Computed values

Compound & Space group & Functional & Result \\
\hline
K$_{2}$LiTiAs$_{2}$ & Ibam & r2SCAN+rVV10 & electron effective mass along the c axis 0.52 m0 \\
K$_{3}$Ag(SCN)$_{4}$ & P2$_{1}$/c & DFT (r2SCAN) & electron m* at 19° relative to the c axis 1.1 m0; effective mass of electrons along the crystallographic b axis 1.1 m0; electron effective mass at 19° from the normal to the bc plane 2.4 m0 \\